DFT results

formula & symmetry & method & remark & heat of formation [eV atom⁻¹] \\
\hline
Ba1 Mo1 S4 & I4$_{1}$/a & LDA & doubtful: it includes the strain energy of another functional's geometry & -1.1 \\
Nb1 O4 V1 & P$\bar{4}$m2 & PBEsol & doubtful: it includes the strain energy of another functional's geometry & -2.4 \\
O6 Sn1 Sr2 Ti1 & Amm2 & LDA & - & -3.1 \\
InGaPAs & R3m & PBE & - & -0.2 \\
Mg2HfZrO6 & Fm-3m & PBEsol & - & -2.7 \\
Si2 Ta1 Ti1 & Pmm2 & PBE & doubtful: it includes the strain energy of another functional's geometry & -0.4 \\
Sn3GeO4 & Cm & r²SCAN & doubtful: it includes the strain energy of another functional's geometry & -1.1 \\
In1 N2 Sc1 & P3m1 & AM05 & - & -1.0 \\
Hf2 K1 La1 O6 & Amm2 & PW91 & doubtful: it includes the strain energy of another functional's geometry & -3.3 \\
Mo1 Nb1 W2 & P4mm & PET-OMat-S (machine-learned potential) & - & -0.1 \\
Cr2 O9 Sr3 W1 & P6$_{3}$/mmc & PBE+U & - & -2.8 \\
Mg2 Sn2 Zn1 & P2/c & PBEsol & - & 0.0 \\